First-principles data

| Compound | Space group | Functional | Result |
|---|---|---|---|
| actinium iron aluminum oxide Ac₂FeAlO₆ | #123 | r2SCAN+U | formation energy -3.26 eV per atom |
| BiNiF6 | R-3 | r2SCAN+U | volume 14.3 Å³ per atom |